First-principles data

Formula  System  Theory  Remark  Result
the reaction SiH3N(CH3)2* → N(CH3)2* + SiH3* on Ni/Si-terminated NiSi(111) precovered with 1.9 (EtCp) per nm²  1.54 nm² cell  harmonic transition-state theory on r²SCAN+rVV10//rev-vdW-DF2  the same calculation in rev-vdW-DF2 missed its lab check on clean surfaces' barriers; may be too fast, as any rise to the separated fragments isn't counted  log10 kf(200 °C) in s⁻¹ 9.6; log10 kf(300 °C) in s⁻¹ 10.1; log10 kf(400 °C) in s⁻¹ 10.4
reaction Ni(cyclo[CCHCHCHCH])(Cp)* → Ni(Cp)* + cyclo[CCHCHCHCH]* on Ni-terminated δ-Ni2Si(100) (axes b < a < c)  -  harmonic transition-state theory on r²SCAN+rVV10//rev-vdW-DF2  the same calculation in rev-vdW-DF2 missed its lab check on barriers; an adsorbate's ring lies on the surface, and has nearly left its metal  log10 kf(200 °C) in s⁻¹ 7.2; log10 kf(300 °C) in s⁻¹ 8.2; log10 kf(400 °C) in s⁻¹ 8.9
reaction WBr₅* → WBr₄* + Br* on Si-terminated tetragonal WSi₂(112) precovered with 3.2 N(CH₃)₂ per nm²  simulation cell of 1.24 nm² in the surface plane  harmonic transition-state theory on r²SCAN+rVV10//rev-vdW-DF2  the same calculation in rev-vdW-DF2 missed its lab check on clean surfaces' barriers; the barrier may be too high, as the path starts above the reactants' lowest state; the surface itself rearranges; the layer rearranges into a higher form than its reference, and a lower one may exist; may be too fast, as any rise to the separated fragments isn't counted  log10 kf(200 °C) in s⁻¹ 6.9; log10 kf(300 °C) in s⁻¹ 7.9; log10 kf(400 °C) in s⁻¹ 8.7; log10 of the probability of reaction per impinging gas molecule at 300 °C, provided the layer does not block it 0.0
the reaction Ir(MeCp)* + O* → Ir(cyclo[C(CH2)CHCHCHCH])* + OH* on Ir(100)  -  harmonic transition-state theory on rev-vdW-DF2  this method missed its lab check on barriers  log10 of the site-normalized forward rate constant in s⁻¹ at unit coverages, 200 °C 2.9; log10 of the site-normalized forward rate constant in s⁻¹ at unit coverages, 300 °C 4.5; log10 of the site-normalized forward rate constant in s⁻¹ at unit coverages, 400 °C 5.7
surface dissociation step CH₃NH* + * → CH₃N* + H* on Al/Ru-terminated RuAl(110)  -  harmonic transition-state theory on r²SCAN+rVV10//rev-vdW-DF2  the same calculation in rev-vdW-DF2 missed its lab check on barriers; the slab's lower magnetic state isn't used  log10 kf(200 °C) in s⁻¹ 8.0; log10 kf(300 °C) in s⁻¹ 8.9; log10 kf(400 °C) in s⁻¹ 9.6; log10 of the reverse rate constant in s⁻¹ at 300 °C, per site at unit coverages -0.4
dissociation of Rh(hfac)(CO)* into Rh(CO)* and hfac* on Rh(100)  hfac: hexafluoroacetylacetonate  harmonic transition-state theory on r²SCAN+rVV10//rev-vdW-DF2  the same calculation in rev-vdW-DF2 missed its lab check on barriers  log10 kf(200 °C) in s⁻¹ -0.8; log10 kf(300 °C) in s⁻¹ 1.6; log10 kf(400 °C) in s⁻¹ 3.3; log10 of the reverse rate constant in s⁻¹ at 300 °C, per site at unit coverages 4.4
the reaction SiH3Cl* → SiH2Cl* + H* on Si-terminated C54-TiSi2(111) precovered with 1.7 C6H6 per nm²  1.82 nm² cell  harmonic transition-state theory on r²SCAN+rVV10//rev-vdW-DF2  the same calculation in rev-vdW-DF2 missed its lab check on clean surfaces' barriers; a pose with a barely broken bond is lower; an adsorbed state may be short-lived  log10 kf(200 °C) in s⁻¹ 12.3; log10 kf(300 °C) in s⁻¹ 12.4; log10 kf(400 °C) in s⁻¹ 12.5
breakdown of Al(CH₃)₃F already adsorbed on platinum (111) into Al(CH₃)₂F* and CH₃*  -  harmonic transition-state theory on RPBE//rev-vdW-DF2  a bond is so stretched that an adsorbate may be little more than its pieces  log10 kf(200 °C) in s⁻¹ 10.6; log10 kf(300 °C) in s⁻¹ 10.9; log10 kf(400 °C) in s⁻¹ 11.2; log10 of the reverse rate constant in s⁻¹ at 300 °C, per site at unit coverages 3.2
reaction Hf(CH3O)(MeCp)2(CH2)* → Hf(CH3O)(MeCp)2* + CH2* on Hf/N-terminated HfN(100)  -  harmonic transition-state theory on optB88-vdW//rev-vdW-DF2  the same calculation in rev-vdW-DF2 missed its lab check on barriers; only an estimate, as no saddle converged  log10 kf(200 °C) in s⁻¹ 0.4; log10 kf(300 °C) in s⁻¹ 2.9; log10 kf(400 °C) in s⁻¹ 4.6; log10 of the reverse rate constant in s⁻¹ at 300 °C, per site at unit coverages 6.7
Si₃H₈* → SiH₃SiHSiH₃* + H* step on a CoSi(100) slab with Co/Si termination and 3.2 Me-amd per nm² already adsorbed  1.56 nm² cell, Me-amd: N,N'-dimethylacetamidinate  harmonic transition-state theory on optB88-vdW//rev-vdW-DF2  the same calculation in rev-vdW-DF2 missed its lab check on clean surfaces' barriers; it may split as it lands; the layer has a lower arrangement that the search missed; the barrier may be far too high, as the path may not begin at the reactant's lowest pose  log10 kf(200 °C) in s⁻¹ -5.5; log10 kf(300 °C) in s⁻¹ -2.6; log10 kf(400 °C) in s⁻¹ -0.6
loss of H from H₂O* giving OH* + H* on Si-terminated MnP-type RhSi(011), axes b < a < c, pre-dosed with 12.6 Si per nm²  simulation cell of 1.58 nm² in the surface plane  harmonic transition-state theory on r²SCAN+rVV10//rev-vdW-DF2  the same calculation in rev-vdW-DF2 missed its lab check on clean surfaces' barriers; the surface itself rearranges; the layer rearranges into a higher form than its reference, and a lower one may exist; the search may have missed a lower arrangement of the layer  log10 kf(200 °C) in s⁻¹ 12.4; log10 kf(300 °C) in s⁻¹ 12.4; log10 kf(400 °C) in s⁻¹ 12.5; log10 of the reverse rate constant in s⁻¹ at 300 °C, per site at unit coverages 1.4; common logarithm of the reaction probability per molecule striking the surface from the gas at 300 °C 0.0
reaction Mo((CH₃)₃CN)2Cl₂* → Mo(CH₃C(CH₂)(CH₃)N)((CH₃)₃CN)Cl₂* + H* on Mo(110) precovered with 11.4 Si per nm²  simulation cell of 1.75 nm² in the surface plane  harmonic transition-state theory on r²SCAN+rVV10//rev-vdW-DF2  the same calculation in rev-vdW-DF2 missed its lab check on clean surfaces' barriers; the surface itself rearranges; an adsorbed state may be short-lived; may be too fast, as any rise to the separated fragments isn't counted  log10 kf(200 °C) in s⁻¹ -4.7; log10 kf(300 °C) in s⁻¹ -1.7; log10 kf(400 °C) in s⁻¹ 0.4
reaction Ni(CH2CHCH2)(Cp)* → Ni(cyclo[CCHCHCHCH])(CH2CHCH2)* + H* on Si-terminated NiSi2(111) precovered with 2.6 N(CH3)2 per nm²  simulation cell of 1.15 nm² in the surface plane  harmonic transition-state theory on RPBE//rev-vdW-DF2  may be too fast, as any rise to the separated fragments isn't counted; the reactant is unbound in this method, so this means little  log10 kf(200 °C) in s⁻¹ -0.2; log10 kf(300 °C) in s⁻¹ 2.1; log10 kf(400 °C) in s⁻¹ 3.7
reaction Si3H8* → SiH3SiHSiH3* + H* on Si-terminated tetragonal MoSi2(112) precovered with 3.6 (Cp) per nm²  simulation cell of 1.65 nm² in the surface plane  harmonic transition-state theory on optB88-vdW//rev-vdW-DF2  the same calculation in rev-vdW-DF2 missed its lab check on clean surfaces' barriers; the barrier may be too high, as the path starts above the reactants' lowest state; the layer rearranges into a higher form than its reference, and a lower one may exist; the search may have missed a lower arrangement of the layer  log10 kf(200 °C) in s⁻¹ -2.7; log10 kf(300 °C) in s⁻¹ -0.3; log10 kf(400 °C) in s⁻¹ 1.5; log10 of the probability of reaction per impinging gas molecule at 300 °C, provided the layer does not block it -12.6
surface step Al(C₂H₅)₃(ads) → Al(C₂H₅)₂(ads) + C₂H₅(ads) on Al/Sc-terminated Al₃Sc(111) with a preadsorbed Cl coverage of 6.9 nm⁻²  simulation cell of 1.16 nm² in the surface plane  harmonic transition-state theory on r²SCAN+rVV10//rev-vdW-DF2  the same calculation in rev-vdW-DF2 missed its lab check on clean surfaces' barriers; the layer rearranges into a higher form than its reference, and a lower one may exist; may be too fast, as any rise to the separated fragments isn't counted  log10 kf(200 °C) in s⁻¹ 7.4; log10 kf(300 °C) in s⁻¹ 7.9; log10 kf(400 °C) in s⁻¹ 8.3
the reaction AlH(acac)* → Al(acac)* + H* on Al-terminated NiAl(100)  acac: acetylacetonate  harmonic transition-state theory on rev-vdW-DF2  this method missed its lab check on barriers  log10 kf(200 °C) in s⁻¹ 7.8; log10 kf(300 °C) in s⁻¹ 8.8; log10 kf(400 °C) in s⁻¹ 9.6; log10 of the reverse rate constant in s⁻¹ at 300 °C, per site at unit coverages 10.4
the reaction CH3CH(CH3)OH* → CH3CH(CH2)OH* + H* on Ru(0001) precovered with 3.1 Me-amd per nm²  1.59 nm² cell, Me-amd: N,N'-dimethylacetamidinate  harmonic transition-state theory on optB88-vdW//rev-vdW-DF2  the same calculation in rev-vdW-DF2 missed its lab check on clean surfaces' barriers; the barrier may be too high, as the path starts above the reactants' lowest state; may be too fast, as any rise to the separated fragments isn't counted  log10 kf(200 °C) in s⁻¹ -2.1; log10 kf(300 °C) in s⁻¹ 0.1; log10 kf(400 °C) in s⁻¹ 1.6; log10 of the probability of reaction per impinging gas molecule at 300 °C, provided the layer does not block it -11.5
reaction Si2H6* → 2 SiH3* on Ru/Si-terminated CsCl-type RuSi(110) precovered with 6.2 CO per nm²  simulation cell of 0.97 nm² in the surface plane  harmonic transition-state theory on rev-vdW-DF2  this method missed its lab check on clean surfaces' barriers; an adsorbate has partly split; an adsorbed state may be short-lived; it may split as it lands  log10 kf(200 °C) in s⁻¹ 5.8; log10 kf(300 °C) in s⁻¹ 7.1; log10 kf(400 °C) in s⁻¹ 7.9
Al(C₂H₅)₃I* → Al(C₂H₅)₃* + I* step on Al-terminated D0₂₃-ZrAl₃(110)  -  harmonic transition-state theory on RPBE//rev-vdW-DF2  only an estimate, as no saddle converged  log10 kf(200 °C) in s⁻¹ 5.2; log10 kf(300 °C) in s⁻¹ 6.5; log10 kf(400 °C) in s⁻¹ 7.4; log10 of the reverse rate constant in s⁻¹ at 300 °C, per site at unit coverages 6.0
reaction Si3H8* → SiH3SiH2* + SiH3* on Si-terminated CoSi2(111) precovered with 3.4 (EtCp) per nm²  simulation cell of 1.49 nm² in the surface plane  harmonic transition-state theory on r²SCAN+rVV10//rev-vdW-DF2  the same calculation in rev-vdW-DF2 missed its lab check on clean surfaces' barriers; the layer has a lower arrangement that the search missed; only an estimate, as no saddle converged  log10 kf(200 °C) in s⁻¹ -18.9; log10 kf(300 °C) in s⁻¹ -13.2; log10 kf(400 °C) in s⁻¹ -9.1; log10 of the probability of reaction per impinging gas molecule at 300 °C, provided the layer does not block it -26.2
dissociation of adsorbed SiH₂I₂ into SiHI₂* and H* on Si-terminated NbSi₂(101̄2) bearing 7.8 CH₃O per nm²  simulation cell of 1.53 nm² in the surface plane  harmonic transition-state theory on r²SCAN+rVV10//rev-vdW-DF2  the same calculation in rev-vdW-DF2 missed its lab check on clean surfaces' barriers; the surface itself rearranges; it may split as it lands; the barrier may be too high, as the path starts above the reactants' lowest state; the layer rearranges into a higher form than its reference, and a lower one may exist; the barrier may be too low, as DFT didn't follow the whole path  log10 kf(200 °C) in s⁻¹ -3.3; log10 kf(300 °C) in s⁻¹ -0.4; log10 kf(400 °C) in s⁻¹ 1.6
reaction SiH3Cl* → SiH2Cl* + H* on Si-terminated IrSi(011) (axes b < a < c) precovered with 4.4 PF3 per nm²  simulation cell of 1.57 nm² in the surface plane  harmonic transition-state theory on RPBE//rev-vdW-DF2  the reactant is unbound in this method, so this means little  log10 kf(200 °C) in s⁻¹ 3.4; log10 kf(300 °C) in s⁻¹ 4.6; log10 kf(400 °C) in s⁻¹ 5.5
the reaction TiCpCl3* → Ti(cyclo[CCHCHCHCH])Cl3* + H* on Al-terminated γ-TiAl(110) precovered with 3.7 CH3CH(CH2)CH3 per nm²  1.37 nm² cell  harmonic transition-state theory on r²SCAN+rVV10//rev-vdW-DF2  the same calculation in rev-vdW-DF2 missed its lab check on clean surfaces' barriers; the surface itself rearranges; the energy of spin polarization is rev-vdW-DF2's; the layer rearranges into a higher form than its reference, and a lower one may exist; may include a further rebuilding of the surface; the slab's lower magnetic state isn't used; may be too fast, as any rise to the separated fragments isn't counted  log10 kf(200 °C) in s⁻¹ -6.3; log10 kf(300 °C) in s⁻¹ -3.1; log10 kf(400 °C) in s⁻¹ -0.9; log10 of the probability of reaction per impinging gas molecule at 300 °C, provided the layer does not block it -16.0
reaction Al(CH₃)₃I(a) + Cu(a) → Al(CH₃)₂I(a) + Cu(CH₃)(a) on Al/Cu-terminated (101) θ-CuAl₂  -  harmonic transition-state theory on r²SCAN+rVV10//rev-vdW-DF2  the same calculation in rev-vdW-DF2 missed its lab check on barriers; the saddle is only one stage's, and another may be higher; DFT didn't follow the whole path  log10 of the site-normalized forward rate constant in s⁻¹ at unit coverages, 200 °C 6.1; log10 of the site-normalized forward rate constant in s⁻¹ at unit coverages, 300 °C 7.1; log10 of the site-normalized forward rate constant in s⁻¹ at unit coverages, 400 °C 7.9